Within r²SCAN+rVV10, Sn<sub>2</sub>Cr [P6<sub>2</sub>22, #180] (remark: not the ground state; doubtful: it includes the strain energy of another functional's geometry) is found to have a formation energy of 0.26 eV per atom.

Within LDA, Al<sub>5</sub>B<sub>2</sub>P<sub>2</sub>Sb<sub>5</sub> [R3m, #160] (remark: doubtful: it includes the strain energy of another functional's geometry) is found to have a formation energy of 0.14 eV per atom.